1. isolated neutral Cr–Zn diatomic system, lowest potential curve found, separated-atom asymptote set to zero: scalar-relativistic Hartree-Fock (remark: not checked against measurements) interatomic potential at 1.2 Å 41.54 eV, interatomic potential at 1.3 Å 28.04 eV, interatomic potential at 1.4 Å 19.07 eV, interatomic potential at 1.5 Å 13.21 eV, interatomic potential at 1.6 Å 9.289 eV, interatomic potential at 1.8 Å 4.711 eV
2. isolated neutral H–Cs diatomic system, lowest potential curve found, separated-atom asymptote set to zero: scalar-relativistic PBE0 (remark: not checked against measurements) interatomic potential at 0.25 Å 735.9 eV, interatomic potential at 0.3 Å 497.0 eV, interatomic potential at 0.35 Å 348.4 eV, interatomic potential at 0.4 Å 253.6 eV, interatomic potential at 0.45 Å 190.8 eV, interatomic potential at 0.5 Å 147.0 eV
3. isolated neutral Ga–Ir diatomic system, lowest potential curve found, separated-atom asymptote set to zero: scalar-relativistic LDA (remark: not checked against measurements; lacks spin-orbit coupling, which matters here) interatomic potential at 1.6 Å 6.067 eV, interatomic potential at 1.8 Å -1.100 eV, interatomic potential at 2 Å -3.767 eV, interatomic potential at 2.2 Å -4.405 eV
4. isolated neutral Ga–Sb diatomic system, lowest potential curve found, separated-atom asymptote set to zero: scalar-relativistic ωB97M-V (remark: not checked against measurements) interatomic potential at 2.2 Å -0.848 eV, interatomic potential at 2.4 Å -1.415 eV
5. isolated neutral Al–K diatomic system, lowest potential curve found, separated-atom asymptote set to zero: scalar-relativistic ωB97M-V (remark: not checked against measurements) interatomic potential at 1.5 Å 12.59 eV, interatomic potential at 1.6 Å 9.116 eV, interatomic potential at 1.8 Å 4.992 eV, interatomic potential at 2 Å 2.756 eV, interatomic potential at 2.2 Å 1.425 eV, interatomic potential at 2.4 Å 0.629 eV
6. isolated neutral Tc–Ru diatomic system, lowest potential curve found, separated-atom asymptote set to zero: scalar-relativistic LDA (remark: not checked against measurements) interatomic potential at 0.3 Å 11098.9 eV, interatomic potential at 0.35 Å 7608.0 eV, interatomic potential at 0.4 Å 5294.5 eV, interatomic potential at 0.45 Å 3726.2 eV, interatomic potential at 0.5 Å 2710.2 eV, interatomic potential at 0.6 Å 1538.5 eV
7. isolated neutral He–Nb diatomic system, lowest potential curve found, separated-atom asymptote set to zero: scalar-relativistic MP2 (remark: not checked against measurements) interatomic potential at 2.2 Å 0.105 eV
8. isolated neutral Kr–Sr diatomic system, lowest potential curve found, separated-atom asymptote set to zero: scalar-relativistic MP2 (remark: not checked against measurements) interatomic potential at 0.3 Å 8704.7 eV, interatomic potential at 0.35 Å 5875.0 eV, interatomic potential at 0.4 Å 4071.1 eV, interatomic potential at 0.45 Å 2944.3 eV, interatomic potential at 0.5 Å 2197.9 eV, interatomic potential at 0.6 Å 1180.2 eV